Computed values

At the optB88-vdW//r2SCAN+rVV10 level, the reaction MoO2Cl2 → MoO2Cl* + Cl* on hydroxylated monoclinic HfO2(-111) surface with 2.3 terminal and 2.3 bridging OH groups per nm² (supercell area of 1.31 nm²) (remark: not checked against measurements; other bonds change too) shows a reaction energy to the adsorbed products, relative to the separated reactants of -2.01 eV.
According to r2SCAN+rVV10, a SrRuO3/t-KNbO3 (P4mm)/SrRuO3 (001) junction with RuO2-terminated electrodes at zero bias (short circuit) (17 cation planes thick, ending in KO, cubic perovskite SrRuO3 strained to fit the film, abrupt single-domain model, at the interface that the polarization points away from) (remark: not checked against measurements) has an interface distance d from the film's terminal cations to the electrode's first atomic layer of 2.00 Å, a corrugation of the electrode plane nearest the film of 0.15 Å, a Bader charge summed over the near half of the electrode, per interface area of 0.58 e/nm², a mean O Bader charge (outermost O sites of the film) of -1.02 e and a Δz_max of the film's O beyond its outermost cations of 0.02 Å.
According to LAK + Boltzmann transport with a constant mean free path, LuRhGe (space group Pnma) (r2SCAN structure, axes b < a < c) (remark: not checked against measurements) has an orbital MR (B ⊥ I, Bλ = 100 T nm, three-axis average) of 0.78 %, an orbital MR (B ⊥ I, Bλ = 1000 T nm, three-axis average) of 24 %, an orbital magnetoresistance with field parallel to current (average of three axes, B times mean free path = 100 T nm) of 0.38 % and an orbital magnetoresistance with field parallel to current (average of three axes, B times mean free path = 1000 T nm) of 11 %.
At the r2SCAN level, an isolated 0.49 nm thick (100) slab of PtAl (space group P213) (thickness: 4 atomic layers, termination on both faces: Al/Pt cut 0.92 Å above the next Al/Pt layer, temperature: 300 K, current direction: more conductive in-plane <100>) (remark: not checked against measurements) shows a ballistic conductance per unit width of 4.24 G₀/nm, a ballistic conductance normalised to cross-sectional area of 0.674 ×10¹⁵ S/m², a ballistic conductance per unit area relative to bulk of 3.33 and a conductivity normalised by its bulk value at the same constant τ of 4.01.